DFT results

Q: What does B3LYP give for CdHg7Zn2Te10 (P1) (remark: doubtful: it includes the strain energy of another functional's geometry)?
A: The formation energy referenced to the Cm phases of Cd4ZnTe5 and Hg4ZnTe5 is -0.379 meV atom⁻¹.